First-principles data

SevenNet-l3i5 (machine-learned potential) predicts that Sr₃La₂O₅Te (P4/mmm) (remark: doubtful: it relaxed to a cell whose proportions differ from the given one's by over 8%) has an elastic modulus C44 of 12.30 GPa, an isotropic Poisson ratio (VRH) of 0.388, a longitudinal sound speed in the polycrystalline material of 3.905 km s⁻¹, a transverse elastic wave velocity in the polycrystal of 1.668 km s⁻¹ and an elastic-constant Debye temperature TD of 198.2 K.
MACE-MPA-0 (machine-learned potential) predicts that ScY2AlN4 (I-4) has an elastic modulus C44 of 54.70 GPa, an isotropic Poisson ratio (VRH) of 0.389, a longitudinal sound speed in the polycrystalline material of 6.178 km s⁻¹, a transverse elastic wave velocity in the polycrystal of 2.633 km s⁻¹ and an elastic-constant Debye temperature TD of 356.8 K.
PET-OMat-S (machine-learned potential) gives Mg₂Zn₅S₅Te₂ (R3m) an elastic modulus C44 of 20.71 GPa, an isotropic Poisson ratio (VRH) of 0.308, a longitudinal sound speed in the polycrystalline material of 4.634 km s⁻¹, a transverse elastic wave velocity in the polycrystal of 2.441 km s⁻¹ and an elastic-constant Debye temperature TD of 283.2 K.
MACE-MPA-0 (machine-learned potential) gives Ru₂CoAl₄ (R3̄m) an elastic modulus C44 of 46.40 GPa, an isotropic Poisson ratio (VRH) of 0.322, a longitudinal sound speed in the polycrystalline material of 6.335 km s⁻¹, a transverse elastic wave velocity in the polycrystal of 3.246 km s⁻¹ and an elastic-constant Debye temperature TD of 445.1 K.
SevenNet-l3i5 (machine-learned potential) gives Al3Ga2N4As (R3m) (remark: doubtful: it relaxed to a cell whose proportions differ from the given one's by over 8%) an elastic modulus C44 of 27.58 GPa, an isotropic Poisson ratio (VRH) of 0.333, a longitudinal sound speed in the polycrystalline material of 6.333 km s⁻¹, a transverse elastic wave velocity in the polycrystal of 3.170 km s⁻¹ and an elastic-constant Debye temperature TD of 456.2 K.
DFT (r2SCAN) predicts that TiMo₃ (Fm3̄m) has an elastic modulus C44 of 47.57 GPa, an isotropic Poisson ratio (VRH) of 0.369, a longitudinal sound speed in the polycrystalline material of 5.972 km s⁻¹, a transverse elastic wave velocity in the polycrystal of 2.723 km s⁻¹ and an elastic-constant Debye temperature TD of 365.6 K.
PET-OMat-S (machine-learned potential) predicts that Pb7SnTe8 (P4/mmm) has an elastic modulus C44 of 9.64 GPa, an isotropic Poisson ratio (VRH) of 0.290, a longitudinal sound speed in the polycrystalline material of 2.823 km s⁻¹, a transverse elastic wave velocity in the polycrystal of 1.535 km s⁻¹ and an elastic-constant Debye temperature TD of 155.6 K.
DFT (PBEsol) gives Li₂BaSbP (I4mm) an elastic modulus C44 of 37.39 GPa, an isotropic Poisson ratio (VRH) of 0.174, a longitudinal sound speed in the polycrystalline material of 4.324 km s⁻¹, a transverse elastic wave velocity in the polycrystal of 2.716 km s⁻¹ and an elastic-constant Debye temperature TD of 314.7 K.
MACE-MPA-0 (machine-learned potential) gives ZrPbO₄ (I4₁md) an elastic modulus C44 of 59.27 GPa, an isotropic Poisson ratio (VRH) of 0.319, a longitudinal sound speed in the polycrystalline material of 5.647 km s⁻¹, a transverse elastic wave velocity in the polycrystal of 2.909 km s⁻¹ and an elastic-constant Debye temperature TD of 401.6 K.
Stillinger-Weber (force field) gives ordered Cd₀.₈Zn₀.₂Se (I4̄m2) an elastic modulus C44 of 33.29 GPa, an isotropic Poisson ratio (VRH) of 0.270, a longitudinal sound speed in the polycrystalline material of 4.118 km s⁻¹, a transverse elastic wave velocity in the polycrystal of 2.312 km s⁻¹ and an elastic-constant Debye temperature TD of 256.6 K.
PET-OMAD-S (machine-learned potential) gives BaLaCd₂Zn₂ (P3̄m1) an elastic modulus C44 of 11.22 GPa, an isotropic Poisson ratio (VRH) of 0.299, a longitudinal sound speed in the polycrystalline material of 3.075 km s⁻¹, a transverse elastic wave velocity in the polycrystal of 1.646 km s⁻¹ and an elastic-constant Debye temperature TD of 182.9 K.
SevenNet-l3i5 (machine-learned potential) gives ZrVAs₂ (P6₃mc) (remark: not the ground state) an elastic modulus C44 of 88.91 GPa and an isotropic Poisson ratio (VRH) of 0.334.
PET-MAD-S 1.6 (machine-learned potential) predicts that ZrRhPt (P63/mmc) has an elastic modulus C44 of 35.35 GPa, an isotropic Poisson ratio (VRH) of 0.365, a longitudinal sound speed in the polycrystalline material of 4.351 km s⁻¹, a transverse elastic wave velocity in the polycrystal of 2.008 km s⁻¹ and an elastic-constant Debye temperature TD of 264.2 K.
MACE-MPA-0 (machine-learned potential) gives In₃ScO₆ (R3̄) an elastic modulus C44 of 63.33 GPa, an isotropic Poisson ratio (VRH) of 0.326, a longitudinal sound speed in the polycrystalline material of 6.130 km s⁻¹, a transverse elastic wave velocity in the polycrystal of 3.115 km s⁻¹ and an elastic-constant Debye temperature TD of 438.5 K.
DFT (PBEsol) gives HfAuSn (F4̄3m) an elastic modulus C44 of 27.33 GPa, an intraband plasma frequency ωp (isotropic average) of 4.370 eV, a (ρλ)_avg over directions of 13.06 10⁻¹⁶ Ω m², an isotropic Poisson ratio (VRH) of 0.408, a longitudinal sound speed in the polycrystalline material of 3.508 km s⁻¹ and a transverse elastic wave velocity in the polycrystal of 1.385 km s⁻¹.
SevenNet-l3i5 (machine-learned potential) predicts that OsPt4 (I4/m) has an elastic modulus C44 of 99.10 GPa, an isotropic Poisson ratio (VRH) of 0.381, a longitudinal sound speed in the polycrystalline material of 4.369 km s⁻¹, a transverse elastic wave velocity in the polycrystal of 1.918 km s⁻¹ and an elastic-constant Debye temperature TD of 259.6 K.
DFT (PBEsol) gives Cd2HgSe2Te (P3m1) an elastic modulus C44 of 12.38 GPa, an isotropic Poisson ratio (VRH) of 0.366, a longitudinal sound speed in the polycrystalline material of 3.203 km s⁻¹, a transverse elastic wave velocity in the polycrystal of 1.471 km s⁻¹ and an elastic-constant Debye temperature TD of 158.2 K.
PET-OMat-S (machine-learned potential) gives Mo₂BSn (P6₃/mmc) an elastic modulus C44 of 93.53 GPa, an isotropic Poisson ratio (VRH) of 0.283, a longitudinal sound speed in the polycrystalline material of 5.446 km s⁻¹, a transverse elastic wave velocity in the polycrystal of 2.997 km s⁻¹ and an elastic-constant Debye temperature TD of 401.1 K.
PET-MAD-S 1.6 (machine-learned potential) gives HfZr3Ga4Sb4 (I4mm) an elastic modulus C44 of 42.80 GPa, an isotropic Poisson ratio (VRH) of 0.266, a longitudinal sound speed in the polycrystalline material of 4.265 km s⁻¹, a transverse elastic wave velocity in the polycrystal of 2.409 km s⁻¹ and an elastic-constant Debye temperature TD of 286.8 K.
PET-MAD-S 1.6+D3(BJ) (machine-learned potential) gives BaMgNF (P4/nmm) an elastic modulus C44 of 16.54 GPa and an isotropic Poisson ratio (VRH) of 0.285.
DFT (PBEsol) predicts that PtIrSi (F4̄3m) has an elastic modulus C44 of 67.04 GPa, an isotropic Poisson ratio (VRH) of 0.333, a longitudinal sound speed in the polycrystalline material of 5.018 km s⁻¹, a transverse elastic wave velocity in the polycrystal of 2.512 km s⁻¹ and an elastic-constant Debye temperature TD of 341.8 K.
PET-MAD-S 1.6 (machine-learned potential) predicts that In₃Al₂P₄Bi (R3m) has an elastic modulus C44 of 26.79 GPa, an isotropic Poisson ratio (VRH) of 0.298, a longitudinal sound speed in the polycrystalline material of 4.624 km s⁻¹, a transverse elastic wave velocity in the polycrystal of 2.479 km s⁻¹ and an elastic-constant Debye temperature TD of 278.9 K.
MACE-MPA-0 (machine-learned potential) gives Zr4NiRu (I422) an elastic modulus C44 of 29.13 GPa, an isotropic Poisson ratio (VRH) of 0.383, a longitudinal sound speed in the polycrystalline material of 4.688 km s⁻¹, a transverse elastic wave velocity in the polycrystal of 2.039 km s⁻¹ and an elastic-constant Debye temperature TD of 255.1 K.
PET-OMAD-S (machine-learned potential) predicts that ordered AlAs₀.₅Sb₀.₅ (P4̄m2) has an elastic modulus C44 of 42.36 GPa, an isotropic Poisson ratio (VRH) of 0.263, an estimated Vickers hardness (empirical correlation) of 4.910 GPa, a longitudinal sound speed in the polycrystalline material of 5.014 km s⁻¹, a transverse elastic wave velocity in the polycrystal of 2.845 km s⁻¹ and an elastic-constant Debye temperature TD of 318.3 K.
PET-OMat-S (machine-learned potential) gives V₂Ru (P3̄m1) an elastic modulus C44 of 120.4 GPa, an isotropic Poisson ratio (VRH) of 0.308, a longitudinal sound speed in the polycrystalline material of 6.548 km s⁻¹, a transverse elastic wave velocity in the polycrystal of 3.449 km s⁻¹ and an elastic-constant Debye temperature TD of 483.1 K.
PET-OMat-S (machine-learned potential) predicts that SrWS₄ (I4₁/a) has an elastic modulus C44 of 10.85 GPa, an isotropic Poisson ratio (VRH) of 0.354, a longitudinal sound speed in the polycrystalline material of 3.272 km s⁻¹, a transverse elastic wave velocity in the polycrystal of 1.554 km s⁻¹ and an elastic-constant Debye temperature TD of 173.9 K.
SevenNet-l3i5 (machine-learned potential) gives Rb₅NaO₂Te (P4/mmm) an elastic modulus C44 of 6.79 GPa, an isotropic Poisson ratio (VRH) of 0.301, a longitudinal sound speed in the polycrystalline material of 2.912 km s⁻¹, a transverse elastic wave velocity in the polycrystal of 1.555 km s⁻¹ and an elastic-constant Debye temperature TD of 156.2 K.
PET-MAD-S 1.6+D3(BJ) (machine-learned potential) predicts that Ba₂PtSe (P4/mmm) has an elastic modulus C44 of 14.45 GPa, an isotropic Poisson ratio (VRH) of 0.269, a longitudinal sound speed in the polycrystalline material of 3.277 km s⁻¹, a transverse elastic wave velocity in the polycrystal of 1.842 km s⁻¹ and an elastic-constant Debye temperature TD of 188.5 K.
PET-OMAD-S (machine-learned potential) gives Mo₃CuAl₄ (P4/mmm) an elastic modulus C44 of 84.01 GPa and an isotropic Poisson ratio (VRH) of 0.384.
hybrid DFT (HSE06) gives Ti₃Rh (Fm3̄m) (remark: not the ground state) an elastic modulus C44 of 64.67 GPa, a largest local magnetic moment (spin contribution) of 1.586 μB, an isotropic Poisson ratio (VRH) of 0.289, a longitudinal sound speed in the polycrystalline material of 6.296 km s⁻¹, a transverse elastic wave velocity in the polycrystal of 3.432 km s⁻¹ and an elastic-constant Debye temperature TD of 455.2 K.
PET-MAD-S 1.6 (machine-learned potential) gives ZnBeSi₂As₄ (I4̄) an elastic modulus C44 of 66.32 GPa, an isotropic Poisson ratio (VRH) of 0.216, a longitudinal sound speed in the polycrystalline material of 5.678 km s⁻¹, a transverse elastic wave velocity in the polycrystal of 3.417 km s⁻¹ and an elastic-constant Debye temperature TD of 412.9 K.
DFT (PBEsol) gives NaMgIrH₆ (F4̄3m) an elastic modulus C44 of 35.83 GPa, an isotropic Poisson ratio (VRH) of 0.239, a longitudinal sound speed in the polycrystalline material of 4.476 km s⁻¹, a transverse elastic wave velocity in the polycrystal of 2.621 km s⁻¹ and an elastic-constant Debye temperature TD of 420.8 K.